Within LAK on r2SCAN geometries, an O atom (bonded to 2 Ga and 1 Zn; 2.93 Å from the defect) (the higher in coupling of 2 such) at an O vacancy with one H 2.4 Å away (charge -1; as H on metal; the missing O was bonded to 3 Ga; the metals nearest to the vacant site are Ga at 1.5 Å, Ga at 1.7 Å, Ga at 2.1 Å, Ga at 3.1 Å and Zn at 3.4 Å) in amorphous GaZnO_x (Ga/Zn = 5/1) (remark: such values missed their lab check; a learned potential made the glass; metals trap two of the electrons) is found to have a nuclear quadrupole coupling constant C_Q of ¹⁷O of 5.72 MHz.
An O atom (bonded to 2 In and 2 Zn at 2.01 to 2.21 Å) in a-InGaZnO (In:Ga:Zn = 1:1:2) (defect-free, quenched sample 8) was studied in r2SCAN with semicore states (remark: such values missed their lab check; a learned potential made the glass), where its nuclear quadrupole coupling constant C_Q of ¹⁷O equals 3.43 MHz.
Within LAK on r2SCAN geometries, an O atom (bonded to 3 Ga at 1.84 to 1.97 Å) (the higher in coupling of 2 such) in am-Ga<sub>2</sub>O<sub>3</sub> (defect-free, quenched sample 7) (remark: such values missed their lab check; a learned potential made the glass) is found to have a nuclear quadrupole coupling constant C_Q of ¹⁷O of 5.38 MHz.
An O atom (bonded to 2 In, 1 Ga and 1 Zn; 3.05 Å from the defect) at interstitial H (charge +1; as a hydroxyl; nearest metals Ga at 2.5 Å, In at 2.7 Å, In at 2.9 Å, Zn at 3.1 Å and Ga at 3.1 Å) in a-InGaZnO (In:Ga:Zn = 2:3:1) was studied in LAK on r2SCAN geometries (remark: such values missed their lab check; a learned potential made the glass), where its nuclear quadrupole coupling constant C_Q of ¹⁷O equals 2.98 MHz.
Within HSE06 on r2SCAN geometries, an O atom (bonded to 2 Ga and 2 Zn; to 2 Ga and 1 Zn without the defect; 3.77 Å from the defect) at interstitial H (charge +1; as a hydroxyl; nearest metals Ga at 2.4 Å, Ga at 2.5 Å, Ga at 2.6 Å, Zn at 2.9 Å and Zn at 3.1 Å) in amorphous GaZnO_x (Ga/Zn = 1/1) (remark: such values missed their lab check; a learned potential made the glass; includes a lasting rearrangement of the glass) is found to have a nuclear quadrupole coupling constant C_Q of ¹⁷O of 3.69 MHz.
Within r2SCAN, an O atom (of a hydroxyl; neighbours Zn at 1.98 Å (which has 4 O), Zn at 2.07 Å (5 O), Zn at 2.40 Å (5 O); H at 0.977 Å; 0.98 Å from the defect) at interstitial H (charge +1; as a hydroxyl; nearest metals Zn at 2.4 Å, Zn at 2.5 Å, Zn at 2.6 Å, Zn at 2.8 Å and Zn at 2.8 Å) in amorphous GaZnO_x (Ga/Zn = 1/5) (remark: such values missed their lab check; a learned potential made the glass; the sign means little, as η is near 1) is found to have a nuclear quadrupole coupling constant C_Q of ¹⁷O of 5.23 MHz and an electric field gradient asymmetry parameter of 0.97.
An O atom (bonded to 1 Ga and 3 Zn; 3.97 Å from the defect) at an O vacancy holding one H (charge +1; as H on metal; the missing O was bonded to 1 Ga and 3 Zn; nearest metals Ga at 1.7 Å, Zn at 2.2 Å, Zn at 2.3 Å, Zn at 2.6 Å and Zn at 3.4 Å) in amorphous GaZnO_x (Ga/Zn = 1/2) was studied in HSE06 on r2SCAN geometries (remark: such values missed their lab check; a learned potential made the glass), where its nuclear quadrupole coupling constant C_Q of ¹⁷O equals 2.91 MHz.
Within r2SCAN with semicore states, an O atom (bonded to 4 In at 2.19 Å) in am-In<sub>2</sub>O<sub>3</sub> (defect-free, quenched sample 7) (remark: such values missed their lab check; a learned potential made the glass) is found to have a nuclear quadrupole coupling constant C_Q of ¹⁷O of 2.25 MHz.